sphalerite-type AlN with 4.17% Hf occupancy of the cation sites and 4.17% C occupancy of the anion sites, unstressed, disorder represented by a single Al46Hf2C2N46 quasirandom cell
functional: r2SCAN
remark: not checked against measurements
lattice constant a: 4.403 Å

wurtzite Al0.75Sc0.25N co-doped with Zn (8.33% of cation sites) and Hf (8.33% of cation sites), unstressed, disorder represented by a single Al28Sc12Hf4Zn4N48 quasirandom cell
functional: HSE06
remark: not checked against measurements
lattice constant a: 3.288 Å
lattice constant c: 5.015 Å

wurtzite Al0.83Sc0.17N with Lu on 16.7% of the cation sites, stress-free, one quasi-random Al32Sc8Lu8N48 cell
functional: r2SCAN+rVV10
remark: not checked against measurements
lattice constant a: 3.288 Å
lattice constant c: 5.054 Å

Hf3Au2Al [Fd-3m, cubic]
functional: r2SCAN
lattice constant a: 12.241 Å
measured: a = 12.09 Å (Ti2Ni type, alloy almost single phase, X-ray powder diffraction)

Al-doped rutile TiO2 with 1 Al replacing Ti and 1 interstitial H per 8 formula units, most stable configuration found, (110)-oriented film coherently strained on SnO2, P1 symmetry, ideal rutile axes with a ≤ b
functional: LDA
remark: not checked against measurements
lattice constant a: 4.504 Å
lattice constant b: 4.568 Å
lattice constant c: 3.192 Å
volume per formula unit: 32.74 Å³
largest deviation of a cell angle from 90°: 4.2 degrees

Ca-Ta codoped zincblende AlN with 25% and 12.5% of the cations replaced, respectively, unstressed, disorder represented by a single Al30Ca12Ta6N48 quasirandom cell
functional: r2SCAN
remark: not checked against measurements
lattice constant a: 4.632 Å

(110) MgO/CaO superlattice in the rock-salt structure, 2 and 2 cation planes in turn, stress-free, space group Pmmn, pseudocubic axes a ≤ b
functional: r2SCAN+rVV10
remark: not checked against measurements
lattice constant a: 4.470 Å
lattice constant b: 4.470 Å
lattice constant c: 4.579 Å
volume per formula unit: 22.88 Å³
largest deviation of a cell angle from 90°: 0.9 degrees

Ho-doped polar orthorhombic Hf0.5Zr0.5O2 (Pca2₁) with Ho on 6.25% of cation sites and charge-compensating vacancies on 1.56% of O sites, unstressed, disorder represented by a single Hf15Zr15Ho2O63 quasirandom cell
functional: r2SCAN+rVV10
remark: not checked against measurements
lattice constant a: 5.263 Å
lattice constant b: 5.055 Å
lattice constant c: 5.091 Å

cation-deficient rocksalt Zn0.67Mg0.33O with 2.08% Ge and 2.08% compensating vacancies on the cation sublattice, unstressed, disorder represented by a single Zn30Mg16GeO48 quasirandom cell
functional: LDA
remark: not checked against measurements
lattice constant a: 4.193 Å

Ruddlesden-Popper Sr3Ti2O7 with 1 Ca for Sr in 2 formula units, stress-free, space group P1, the ideal Ruddlesden-Popper cell's axes a ≤ b
functional: r2SCAN+rVV10
remark: not checked against measurements
lattice constant a: 3.885 Å
lattice constant b: 3.886 Å
lattice constant c: 20.106 Å
volume per formula unit: 151.74 Å³
mean bond angle at the anions that join octahedra: 174.6 degrees
largest deviation of a cell angle from 90°: 0.2 degrees

scandium-doped AlN, hexagonal BN-like polymorph with planarity enforced, 25% cation-site doping, on a wurtzite-phase (0001) template at -1% epitaxial strain, single quasirandom Al36Sc12N48 supercell
functional: LDA
remark: not checked against measurements
lattice constant a: 3.171 Å
lattice constant c: 4.439 Å

wurtzite AlN with Zn on 8.33% of the cation sites and Si on 8.33% of the cation sites, (0001) film at 0% biaxial strain, one quasi-random Al40Zn4Si4N48 cell
functional: PBEsol
remark: not checked against measurements
lattice constant a: 3.109 Å
lattice constant c: 4.997 Å

polar orthorhombic HfO2 (space group Pca2_1) with 12.5% of the cations replaced by V and 6.25% of the anions replaced by N, unstressed, disorder represented by a single Hf28V4O60N4 quasirandom cell
functional: PBEsol
remark: not checked against measurements
lattice constant a: 5.284 Å
lattice constant b: 4.990 Å
lattice constant c: 5.034 Å

polar orthorhombic (Pca21) HfO2 with Gd on 12.5% of the cation sites and compensating vacancies on 3.12% of the O sites, (001) film at 0% biaxial strain, one quasi-random Hf28Gd4O62 cell
functional: PBEsol
remark: not checked against measurements
lattice constant a: 5.250 Å
lattice constant b: 5.063 Å
lattice constant c: 5.115 Å

Be-doped polar orthorhombic ZrO2 (Pca2₁) with Be on 3.12% of cation sites and charge-compensating vacancies on 1.56% of O sites, unstressed, disorder represented by a single Zr31BeO63 quasirandom cell
functional: r2SCAN+rVV10
remark: not checked against measurements
lattice constant a: 5.270 Å
lattice constant b: 5.077 Å
lattice constant c: 5.073 Å

wurtzite-structure AlN with an overall cation-site Y fraction of 25% and the dopants placed only in every other basal plane, relaxed lattice, Al36Y12N48 simulation cell
functional: HSE06
remark: not checked against measurements
lattice constant a: 3.282 Å
lattice constant c: 5.178 Å

hexagonal Laves phase HfAl2
functional: r2SCAN
lattice constant a: 5.231 Å
lattice constant c: 8.650 Å
measured: a = 5.23, c = 8.651 Å (Zn2Mg type)

polar o-phase (Pca21) Hf0.25Zr0.75O2 containing uncompensated O vacancies at a site concentration of 4.69%, unstressed, disorder represented by a single Zr24Hf8O61 quasirandom cell
functional: PBEsol
remark: not checked against measurements
lattice constant a: 5.247 Å
lattice constant b: 5.045 Å
lattice constant c: 5.032 Å

wurtzite GaN co-doped with Mg (8.33% of cation sites) and Ti (8.33% of cation sites), (0001) film, biaxial strain ε = -2%, one quasi-random cation arrangement in a Ga40Mg4Ti4N48 cell
functional: r2SCAN
remark: not checked against measurements
lattice constant a: 3.146 Å
lattice constant c: 5.246 Å

wz-AlN with a cation-site La concentration of 33.3%, (0001) film, biaxial strain ε = +3%, one quasi-random cation arrangement in an Al32La16N48 cell
functional: r2SCAN+rVV10
remark: not checked against measurements
lattice constant a: 3.479 Å
lattice constant c: 5.265 Å

rock-salt Al0.83Sc0.17N doped with 8.33 at.% In (cation basis), unstressed, disorder represented by a single Al36Sc8In4N48 quasirandom cell
functional: r2SCAN
remark: not checked against measurements
lattice constant a: 4.192 Å

La-doped polar orthorhombic Hf0.5Zr0.5O2 (Pca2₁) with La on 6.25% of cation sites and charge-compensating vacancies on 1.56% of O sites, unstressed, disorder represented by a single Hf15Zr15La2O63 quasirandom cell
functional: LDA
remark: not checked against measurements
lattice constant a: 5.225 Å
lattice constant b: 5.022 Å
lattice constant c: 5.058 Å

scandium-doped GaN, hexagonal BN-like polymorph with planarity enforced, 41.7% cation-site doping, on a wurtzite-phase (0001) template at +1% epitaxial strain, single quasirandom Ga28Sc20N48 supercell
functional: LDA
remark: not checked against measurements
lattice constant a: 3.336 Å
lattice constant c: 4.642 Å

chromium-doped AlN, hexagonal BN-like polymorph with planarity enforced, 4.17% cation-site doping, unstressed, disorder represented by a single Al46Cr2N48 quasirandom cell
functional: r2SCAN+rVV10
remark: not checked against measurements
lattice constant a: 3.299 Å
lattice constant c: 4.128 Å